Calculated properties

HSE run on Be3Ge2SiAs6 in Pna2_1, orthorhombic finished: calculated band gap = 1.22 eV